Simulation summary

| Formula | Symmetry | Theory | Remark | Mn2B–Co2B mixing energy (I4/mcm endmembers as reference) [meV/atom] |
|---|---|---|---|---|
| MnCoB | Ima2 | AM05 | doubtful: the cell and its end members may not have kept one structure | 44.09 |